Calculated properties

InGaZnO<sub>4</sub> in a low-density amorphous state at 5.24 g/cm³, Zn atom (bonded to 3 O; 3.45 Å from the defect) at interstitial H (charge -1; as H on metal; nearest metals In at 1.9 Å, In at 2.1 Å, Ga at 3.1 Å, Zn at 3.3 Å and Zn at 3.5 Å) by DFT (r2SCAN) (remark: not checked against measurements; a learned potential made the glass; usually not the lowest form at this charge; without the cell's charged background, about 0.2 eV higher per unit of positive charge; with the core hole its sign may differ) -> initial-state chemical shift of the Zn 1s binding energy from its mean in the defect-free film 0.22 eV, initial-state Zn 1s core-level binding energy shift relative to the same atom in the defect-free structure 0.02 eV